First-principles data

* Al₂Ru [P4/mmm, tetragonal]: LDA volume 16.4 Å³/atom
* CaLi₂S₄Si [I4̄2m, tetragonal]: r²SCAN volume 19.3 Å³/atom